| crystal | symmetry | case | functional | remark | result |
|---|---|---|---|---|---|
| W₃MoGeSi₇ | Amm2, No. 38 | +1.5% biaxial strain parallel to (010) | r²SCAN | - | density of states N(E) averaged over approximately E_F ± 0.4 eV 0.126 states/eV per atom; strain energy per atom 9.644 meV atom⁻¹; avg. in-plane stress (+ = tension) 7.400 GPa |
| alpha-GeTe | R3m | at 1 GPa | HSE | - | calculated lowest direct bandgap 0.942 eV |
| Cd₅STe₄ | R3m, No. 160 | uniaxially strained by -1.6% along [11-20] | Stillinger-Weber (force field) | - | atomic volume 31.8 Å^3/atom |
| VSnS₄ | Cmmm, No. 65 | - | GGA-PBE | - | total magnetic moment per atom 0.18 μB/atom |
| MgFeTe2 | P-4m2 | - | revPBE | not the ground state | bulk modulus K 38 GPa |
| PbSi₂ | C2/m, No. 12 | in the SnSi₂ lattice | LDA | doubtful | density of states N(E) averaged over approximately E_F ± 0.2 eV 0.036 states/eV per atom |
| Cd₆SeTe₅ | Cmmm, No. 65 | - | PET-MAD-S 1.6 (machine-learned potential) | - | bulk modulus K 51 GPa |
| SnYSbS4 | I-4m2 | - | GGA-PBEsol | - | density 4.471 g/cc; average distance from each atom to its closest neighbor 2.695 Å; lattice parameter a 5.533 Å; c 11.10 Å; mean distance d_avg of the 6 nearest atoms from the Y site 2.733 Å |
| Zn₃S₂Se | C222, No. 21 | - | PBE+D3(BJ) | - | Θ_D (elastic) 346.2 K |
| In₂GaAlS₆ | P-6m2, No. 187 | - | PBEsol+D3(BJ)-ATM | - | hole conductivity effective mass (directional harmonic mean) 0.787 mₑ; Voigt–Reuss–Hill shear modulus 30.27 GPa; Young's modulus (Voigt–Reuss–Hill average) 81.49 GPa; C11 122.2 GPa; C12 89.92 GPa |
| TaNbSb₂ | Imm2, No. 44 | - | SevenNet-l3i5 (machine-learned potential) | doubtful: it relaxed to a cell whose proportions differ from the given one's by over 8% | atomic volume 21.3 Å^3/atom |
| SrTiB₄C₄ | P4/m, No. 83 | - | PET-OMAD-S (machine-learned potential) | - | bulk modulus K 166 GPa |